First-principles data

- GaBiF6 (R-3, rhombohedral): PET-MAD-S 1.6 (machine-learned potential) Voigt–Reuss–Hill shear modulus 18.67 GPa, E_VRH 43.60 GPa, C11 39.99 GPa, C12 -2.48 GPa, C13 21.25 GPa, C33 66.56 GPa
- Hf2SnGeO8 (Cmmm): PET-OMAD-S (machine-learned potential) Voigt–Reuss–Hill shear modulus 95.45 GPa, E_VRH 248.8 GPa, Voigt-Reuss-Hill Poisson ratio ν_VRH 0.303, longitudinal acoustic velocity (polycrystalline average) 6.466 km s⁻¹, transverse wave speed cT in a polycrystalline solid 3.437 km s⁻¹, θD^el 505.4 K
- YAgAu2 (P4/mmm): PET-OMAD-S (machine-learned potential) Voigt–Reuss–Hill shear modulus 21.72 GPa, E_VRH 60.74 GPa, C11 125.6 GPa, C12 77.62 GPa, C13 92.21 GPa, C33 122.5 GPa
- ZnCdMg2S4 (P-4m2, tetragonal): PET-OMat-S+D3(BJ) (machine-learned potential) Voigt–Reuss–Hill shear modulus 19.87 GPa, E_VRH 53.91 GPa, C11 95.86 GPa, C12 36.31 GPa, C13 55.20 GPa, C33 78.11 GPa